Q: What does r2SCAN+rVV10 give for Be/Zr co-doped zinc-blende AlN (8.33% Be and 8.33% Zr, as fractions of cation sites) (0 GPa, Al40Be4Zr4N48 quasirandom supercell, single configuration)?
A: The effective CN of N is 3.9 and the mean bond distance of N to its bonded neighbours is 1.898 Å.

Q: What does r2SCAN+rVV10 give for zinc blende AlN with In on 12.5% of the cation sites and Gd on 12.5% of the cation sites (stress-free, one quasi-random Al36In6Gd6N48 cell)?
A: The effective CN of N is 3.6 and the mean bond distance of N to its bonded neighbours is 1.938 Å.

Task: estimate the r2SCAN+rVV10 result for Ga/Gd co-doped rocksalt AlN with 16.7% Ga and 16.7% Gd on the cation sites (0 GPa, Al32Ga8Gd8N48 quasirandom supercell, single configuration).
Answer: effective CN of N 5.0 and mean bond distance of N to its bonded neighbours 2.076 Å